Simulation summary

1. Pd5In (R32), neutral Pd vacancy (next to 3 In and 9 Pd), 24-atom cell, Pd-rich: rev-vdW-DF2 (remark: doubtful: it includes the strain energy of another functional's geometry) E_f 0.96 eV
2. In9Rh2Ba (P6/mmm), point defect Pd_Rh, substitution level 1/4: MS-B86bl near-Fermi-level density of states (DOS, window half-width ≈ 0.4 eV) 0.329 states/eV per atom
3. Cd6HgS5Se2 (R3m), neutral Cd vacancy (site 6 of 6), 42-atom cell: DFT (r2SCAN) average nearest-neighbor outward relaxation at the defect site -0.056 Å, largest displacement of a host atom 0.164 Å
4. Y2RuCo (Fm-3m): DFT (r2SCAN) formation energy -0.16 eV atom⁻¹
5. Sc5C (R-3m), (11-20) surface, 4.9 Å film: r2SCAN+D3(BJ) calculated Eg 0.00 eV
6. ZrMnPt2 (I4/mmm), (100) surface, 12.0 Å film: DFT (PBEsol) surface formation energy 2.20 J m⁻²
7. Ni2Ti4P3 (Amm2), (010) face, film thickness 5.4 Å: DFT (r2SCAN) mean nearest-neighbour (NN) spacing 2.362 Å, slab thickness between the outermost nuclei 4.108 Å, closest atom–atom distance 2.242 Å
8. AlGaCu2O4 (Pmma), neutral point defect Vac_Ga, supercell of 32 atoms: SCAN+rVV10 M_tot per cell 3 Bohr magnetons, largest on-site spin moment 0.256 Bohr magnetons
9. caesium ozonide (P2_1/c), (010) face, film thickness 9.0 Å: SOGGA (remark: doubtful: the cell's symmetry or starting geometry may have kept it from a lower structure) WF 3.74 eV
10. CsLa2CuSe4 (Cmcm), Sb substituting for Se (next to 1 Cu), 1 in 16: hybrid DFT (HSE06) (remark: doubtful) calculated largest eigenvalue gap in the neighborhood of the Fermi level 0.712 eV
11. V5Sb4 (I4/m), (110) face, film thickness 20.7 Å: hybrid DFT (HSE06) WF 4.43 eV
12. C3N (Cmmm), point defect P_C (site 2 of 2), substitution level 1/24: rVV10 (remark: doubtful) substitution energy E_sub 3.64 eV
13. PtTiSr2O6 (I4/m), point defect Bi_Pt, substitution level 1/4: hybrid DFT (HSE06) (remark: doubtful: it includes the strain energy of another functional's geometry) substitution energy E_sub 0.55 eV
14. Al2Cu5 (R-3m), (0001) face, film thickness 14.3 Å: DFT (r2SCAN) WF 4.91 eV
15. MoTaN (P4/nmm): r2SCAN+SOC near-Fermi-level density of states (DOS, window half-width ≈ 0.4 eV) 0.257 states/eV per atom
16. TiSn3S6Se2 (R-3m), neutral S vacancy, 24-atom cell, from the pure elements: PET-OMat-S+D3(BJ) (machine-learned potential) E_f 1.44 eV
17. Pt2S2SeTe (P21/m), Br substituting for S (site 1 of 2), 1 in 8: DFT (r2SCAN) (remark: doubtful: it includes the strain energy of another functional's geometry) substitution energy E_sub 0.56 eV
18. BiPt6Mg (P4/mmm), point defect Co_Pt (next to 4 Mg and 8 Pt), substitution level 1/24: r2SCAN+rVV10 substitution energy E_sub 0.34 eV
19. AlBa2SiP (P2_1/m), (010) face, film thickness 4.3 Å: DFT (PBEsol) CBM depth below vacuum 1.64 eV
20. Y4CNSe2 (P2/m), point defect B_N, substitution level 1/4: MACE-MPA-0 (machine-learned potential) substitution energy E_sub 3.10 eV
21. Zn6TaTi2 (P6/mmm), (10-10) face, film thickness 18.9 Å: hybrid DFT (HSE06) calculated Eg 0.00 eV
22. Cd3Sn3WO12 (R3), neutral Cd-on-Sn antisite, 38-atom cell: DFT (r2SCAN) M_tot per cell 2 Bohr magnetons, largest on-site spin moment 0.395 Bohr magnetons
23. Ni3Ir (P4/mmm), (110) face, film thickness 9.2 Å: r2SCAN+rVV10 near-Fermi-level density of states (DOS, window half-width ≈ 0.2 eV) 1.206 states/eV per atom, DOS spin polarization near EF -50.55 %, largest on-site spin moment 1.159 Bohr magnetons
24. AcLaTl2Te2Se2 (P2/m): rSCAN (remark: doubtful: it includes the strain energy of another functional's geometry) excess enthalpy over a mechanical mixture of P2/m AcLaTl2Se4 and P2/m AcLaTl2Te4 31.94 meV/atom